Calculations on a (010)-oriented orthorhombic Zr₂NbCN₂ surface (Imm2, no. 44) (9.1 Å thick film) with DFT-LDA yield a D(E) averaged from about 0.2 eV below to about 0.2 eV above E_F of 0.365 states/eV per atom. Calculations on rhombohedral CdGePAs (R3m, no. 160) with MACE-MPA-0 (machine-learned potential) yield a C44 of 12.77 GPa. Experiment gives AlN (P63mc) an electron affinity of 1.9 eV. With HSE06+D3(BJ), we obtain for a (001)-oriented B1 aluminum nitride surface (16.2 Å thick film) a CBM depth below vacuum of 1.03 eV. With r2SCAN meta-GGA, we obtain for Pt-site Ir (IrPt) in tetragonal FePtPd₂Ni₄ intermetallic (P4mm, no. 99) (1 in every 4 substituted) a D(E) averaged from about 0.4 eV below to about 0.4 eV above E_F of 0.908 states/eV per atom, a spin polarisation in the vicinity of the Fermi level of -60.84 %, a total spin magnetic moment of the cell of 30.07 Bohr magnetons and a largest local spin magnetic moment μ_spin of 3.274 Bohr magnetons. Calculations on Ti-site Nb (NbTi) in triclinic hafnium zirconium titanium nitride (Hf₃ZrTi₂N₆) (P-1, no. 2) (1 in every 4 substituted) with GGA-PBEsol yield a D(E) averaged from about 0.4 eV below to about 0.4 eV above E_F of 0.353 states/eV per atom. With DFT-LDA, we obtain for the (001) surface plane of monoclinic Ni₃Sn₄ intermetallic (C2/m, no. 12) (15.0 Å thick film) a D(E) averaged from about 0.2 eV below to about 0.2 eV above E_F of 0.588 states/eV per atom. Calculations on a (010)-oriented monoclinic niobium diarsenide surface (C2/m, no. 12) (3.4 Å thick film) with GGA-PBE yield a mean nearest-neighbour distance of 2.460 Å, a separation of the film's two opposite outermost atomic planes of 3.467 Å and a shortest interatomic distance of 2.438 Å. Calculations on neutral interstitial H (Hᵢ) in B1 hafnium monocarbide (Hf-rich limit, 32-atom supercell) with r2SCAN meta-GGA yield an E_f of 0.84 eV. With GGA-PBEsol, we obtain for S-site P (PS) in tetragonal GeSiS₄ (I-4, no. 82) (1 in every 20 substituted) a unit cell dimension a of 5.493 Å, a unit-cell edge length c of 8.919 Å, a ⟨d⟩ from the doped site to its 2 NNs of 2.287 Å and a change in average atomic volume of -0.660 %. Calculations on a (100)-oriented film of thallium lead tin telluride (Tl₂PbSnTe₄) (~7 Å thick ({0001} of the parent hexagonal lattice), outermost Tl replaced by Rb) with GGA-PBEsol yield a D(E) averaged from about 0.2 eV below to about 0.2 eV above E_F of 0.689 states/eV per atom. In experiments on CuI (F-43m), the ionisation energy is 5.2 eV. Calculations on a (110)-oriented zinc-blende cuprous iodide surface (19.0 Å thick film) with DFT-LDA yield an ionisation energy of 4.90 eV. With MACE-MPA-0 (machine-learned potential), we obtain for tetragonal lanthanum indium iodide (La₃In₄I) (I4/mcm, no. 140) an average volume per atom of 30.2 Å³ per atom. With PET-MAD-S 1.6 (machine-learned potential), we obtain for orthorhombic tantalum iridium silicide (TaIrSi₂) (Pmn2₁, no. 31) a ΔE_f of -0.41 eV/atom. With GGA-PBE, we obtain for NiAl (Cmmm) (under -2% of biaxial strain in the (110) plane) a D(E) averaged from about 0.4 eV below to about 0.4 eV above E_F of 0.426 states/eV per atom. With GGA-PBEsol, we obtain for a (100)-oriented orthorhombic hafnium titanate surface (Pmn2₁, no. 31) (5.8 Å thick film) an ionisation energy of 7.62 eV. With r2SCAN meta-GGA, we obtain for cubic Si₃C₅ (P-43m, no. 215) an average volume per atom of 9.2 Å³ per atom.